Simulation summary

## 1L WSSe (Se side down) on a TiC(100) electrode
r²SCAN+rVV10 results
unrelaxed work of separation W$_{sep}$: 0.424 J/m^2
out-of-plane spacing between the 2D layer and the electrode: 3.28 angstrom
contact work function: 4.68 eV
vacuum level shift on adding the 2D layer: 0.527 eV

## 1L WS$_{2}$ on a Pt(111) electrode
r²SCAN+rVV10 results
unrelaxed work of separation W$_{sep}$: 0.923 J/m^2
out-of-plane spacing between the 2D layer and the electrode: 2.47 angstrom
contact work function: 5.85 eV
vacuum level shift on adding the 2D layer: -0.961 eV

## monolayer HfS2 on PdTe2
r²SCAN+rVV10 results
unrelaxed work of separation W$_{sep}$: 0.258 J/m^2
out-of-plane spacing between the 2D layer and the electrode: 3.38 angstrom
contact work function: 4.79 eV
vacuum level shift on adding the 2D layer: 0.380 eV

## 1L MoSSe (Se side down) on a graphite electrode
r²SCAN+rVV10 results
unrelaxed work of separation W$_{sep}$: 0.336 J/m^2
out-of-plane spacing between the 2D layer and the electrode: 3.49 angstrom
contact work function: 4.28 eV
vacuum level shift on adding the 2D layer: 0.991 eV